Computed values

Calculations on nickel at the Σ9 (221)[1$\bar{1}$0] symmetric tilt grain boundary in fcc rhodium (substitutional at a Rh site 0.6 Å from the GB plane, one solute per 0.87 nm²) with r2SCAN meta-GGA (remark: this method missed its lab check) yield a ΔE$_{seg}$ (bulk Rh substitutional reference, negative = exothermic segregation) of -0.10 eV.